When an interstitial Cu atom in a-Si<sub>4</sub>N<sub>2</sub>O<sub>5</sub> (mean value for the sites sampled) is calculated with HSE06 (remark: this method failed its lab check in oxides; a learned potential made the glass; HSE06 spreads holes too much in silica), the (+/0) charge transition level above the VBM is 3.62 eV, the (+/0) charge transition level below the CBM is 1.83 eV, the (0/-) charge transition level above the VBM is 2.88 eV, the (0/-) charge transition level below the CBM is 2.57 eV, the (+/-) charge transition level above the VBM is 3.25 eV and the (+/-) charge transition level below the CBM is 2.20 eV.
When a-As-Te-Si-Se (26 at.% Te, 24 at.% Si and 20 at.% Se, balance As) is calculated with r²SCAN+rVV10 (remark: a learned potential made the glass), the harmonic heat capacity at 100 K is 0.199 J g⁻¹ K⁻¹, the harmonic heat capacity at 150 K is 0.243 J g⁻¹ K⁻¹, the harmonic heat capacity at 200 K is 0.268 J g⁻¹ K⁻¹, the harmonic heat capacity at 250 K is 0.283 J g⁻¹ K⁻¹, the harmonic heat capacity at 300 K is 0.293 J g⁻¹ K⁻¹ and the harmonic heat capacity at 400 K is 0.303 J g⁻¹ K⁻¹.
When amorphous lead bismuth barium oxide (Pb<sub>0.5</sub>Bi<sub>0.3</sub>Ba<sub>0.2</sub>O<sub>1.15</sub>) is calculated with r²SCAN+rVV10 (remark: a learned potential made the glass), the Cahill-Pohl lower limit to the thermal conductivity at 300 K is 0.34 W/m·K, the Cahill-Pohl minimum thermal conductivity at high temperature is 0.35 W/m·K, the longitudinal elastic wave speed is 2.30 km s⁻¹ and the transverse sound speed c<sub>T</sub> is 1.25 km s⁻¹.
We ran r²SCAN with HSE06's shift on a-HfMgZrON (17.6 at.% Hf, 15.3 at.% Mg, 6.3 at.% Zr, 56.6 at.% O and 4.3 at.% N) (remark: a learned potential made the glass) and found that its calculated Tauc gap is 4.555 eV and its real part of the refractive index at 633 nm is 2.016.